When Sc3Hf3Os4Ir2 (space group P4/mmm) is calculated with r²SCAN, the net spin moment is 0.00 Bohr magnetons per atom. We ran r²SCAN on Ba3(AsO4)2 (space group R-3m) and found that its net spin moment is 0.00 Bohr magnetons per atom.